CaBNO₅ [No. 152] | HSE06 | computed VBM–CBM gap: 5.25 eV
Li₂TlAsS₄ [No. 121], biaxially strained by +1% in the (100) plane | r2SCAN | computed VBM–CBM gap: 1.68 eV
Cu2SiP2 [I-42d] | SOGGA11-X | computed VBM–CBM gap: 0.41 eV
Ge2N2O [Cmc21], -1% uniaxial strain along [010] | mBJ | computed VBM–CBM gap: 4.64 eV
Mn₅PtCo₆ [No. 65] | PBEsol | computed VBM–CBM gap: 0.00 eV
C8H8N2S2 [C2/c], at 3 GPa | r2SCAN+D3(BJ) | computed VBM–CBM gap: 1.14 eV
SnGe₃Si₁₀ [No. 160] | revTPSS | computed VBM–CBM gap: 0.00 eV
La₃RhAl₃Sn₂ [No. 189] | mBEEF | computed VBM–CBM gap: 0.00 eV